With HSE06, we obtain for W2TiSiC4 in P3m1 (+1% biaxial strain in the (0001) plane) a D(E) averaged from about 0.2 eV below to about 0.2 eV above EF of 0.362 states/eV per atom, an elastic strain energy of 2.761 meV atom⁻¹ and a mean in-plane normal stress in the tension-positive convention of 3.493 GPa. Calculations on LaY2NC2 in P-3m1 (+2% biaxial strain in the (0001) plane, other dimensions held) with AM05 yield a D(E) averaged from about 0.2 eV below to about 0.2 eV above EF of 1.050 states/eV per atom, an elastic strain energy of 11.27 meV atom⁻¹ and a mean in-plane normal stress in the tension-positive convention of 5.244 GPa. With r2SCAN+rVV10+SOC, we obtain for Ba2AgCu in R3m (-3% biaxial strain in the (11-20) plane) a D(E) averaged from about 0.2 eV below to about 0.2 eV above EF of 0.683 states/eV per atom, a mean Fermi velocity ⟨vF⟩ of 3.657 10⁵ m/s, an elastic strain energy of 7.019 meV atom⁻¹ and a mean in-plane normal stress in the tension-positive convention of -1.011 GPa. Calculations on Sc6TaSbO2 in Fm-3m with PBEsol yield a D(E) averaged from about 0.2 eV below to about 0.2 eV above EF of 1.168 states/eV per atom, a shear modulus (VRH average) of 52.66 GPa, a Young's modulus (Voigt–Reuss–Hill average) of 136.8 GPa, an elastic constant C11 of 176.5 GPa, an elastic constant C12 of 82.00 GPa and an elastic constant C44 of 56.62 GPa. With HISS+SOC, we obtain for ZrCu5 in P6/mmm a D(E) averaged from about 0.2 eV below to about 0.2 eV above EF of 0.593 states/eV per atom. With r2SCAN, we obtain for Sr2NbO4 in I4/mmm (at 20 GPa) a D(E) averaged from about 0.2 eV below to about 0.2 eV above EF of 0.349 states/eV per atom. Calculations on NaZrS2 in R-3m with PBEsol yield a D(E) averaged from about 0.2 eV below to about 0.2 eV above EF of 0.381 states/eV per atom, a mean Fermi velocity ⟨vF⟩ of 5.318 10⁵ m/s, a Drude plasma energy ħω_p averaged over directions of 3.990 eV, a ħω_p,ab of 4.791 eV, a Drude plasma energy ħω_p along the c axis of 1.358 eV and a product of resistivity and electron mean free path, averaged over directions of 17.95 10⁻¹⁶ Ω m². Calculations on In2B3P5 in Imm2 with HSE06 yield a D(E) averaged from about 0.2 eV below to about 0.2 eV above EF of 0.048 states/eV per atom. With HSE06, we obtain for CaLiBi in I4/mmm (on the lattice of CaMgBi) a D(E) averaged from about 0.2 eV below to about 0.2 eV above EF of 0.182 states/eV per atom. Calculations on Y4Ru3In in P4/mmm with r2SCAN yield a D(E) averaged from about 0.2 eV below to about 0.2 eV above EF of 0.555 states/eV per atom. With LDA, we obtain for Ti2PtCuAl4 in Amm2 a D(E) averaged from about 0.2 eV below to about 0.2 eV above EF of 0.775 states/eV per atom. Calculations on L11 PtCu with r2SCAN yield a D(E) averaged from about 0.2 eV below to about 0.2 eV above EF of 0.392 states/eV per atom and a mean Fermi velocity ⟨vF⟩ of 7.971 10⁵ m/s. With PBEsol, we obtain for TiNi2 in Fd-3m (-0.8% uniaxial strain along [001]) a D(E) averaged from about 0.2 eV below to about 0.2 eV above EF of 1.322 states/eV per atom, an elastic strain energy of 0.520 meV atom⁻¹ and a uniaxial tensile stress (negative in compression) of -1.747 GPa. With HSE06, we obtain for Nb4SnC2P in P-6m2 (on the lattice of Nb4GaC2P) a D(E) averaged from about 0.2 eV below to about 0.2 eV above EF of 0.323 states/eV per atom. With PBEsol+D3, we obtain for AgTeF6 in Fm-3m (+1.6% biaxial strain in the (111) plane) a D(E) averaged from about 0.2 eV below to about 0.2 eV above EF of 0.170 states/eV per atom. Calculations on Zr6RhNi in Pm-3 with HSE06 yield a D(E) averaged from about 0.2 eV below to about 0.2 eV above EF of 0.862 states/eV per atom. Calculations on TiVGe in I4/mmm (+1% uniaxial strain along [100], other dimensions held) with OFR2 yield a D(E) averaged from about 0.2 eV below to about 0.2 eV above EF of 0.562 states/eV per atom. Calculations on Pt3Zn in Cmmm with HSEsol+SOC yield a D(E) averaged from about 0.2 eV below to about 0.2 eV above EF of 0.518 states/eV per atom and a mean Fermi velocity ⟨vF⟩ of 5.877 10⁵ m/s. With MS-PBEl, we obtain for CrB4 in Immm a D(E) averaged from about 0.2 eV below to about 0.2 eV above EF of 0.111 states/eV per atom. With HISS, we obtain for CdGaSn2 in P4/mmm (remark: doubtful) a D(E) averaged from about 0.2 eV below to about 0.2 eV above EF of 0.380 states/eV per atom and a mean Fermi velocity ⟨vF⟩ of 11.31 10⁵ m/s. Calculations on V2AgGa in P4/mmm with HSE06 yield a D(E) averaged from about 0.2 eV below to about 0.2 eV above EF of 0.685 states/eV per atom and a mean Fermi velocity ⟨vF⟩ of 4.290 10⁵ m/s. With r2SCAN, we obtain for Rh2Cu3 in R-3m (+1% biaxial strain in the (0001) plane) a D(E) averaged from about 0.2 eV below to about 0.2 eV above EF of 0.869 states/eV per atom, an elastic strain energy of 3.133 meV atom⁻¹ and a mean in-plane normal stress in the tension-positive convention of 3.704 GPa. Calculations on V5WC3 in P3m1 with LDA yield a D(E) averaged from about 0.2 eV below to about 0.2 eV above EF of 0.530 states/eV per atom. With r2SCAN, we obtain for TiCuAl in Immm a D(E) averaged from about 0.2 eV below to about 0.2 eV above EF of 0.894 states/eV per atom, a Drude plasma energy ħω_p averaged over directions of 4.028 eV and a product of resistivity and electron mean free path, averaged over directions of 10.19 10⁻¹⁶ Ω m².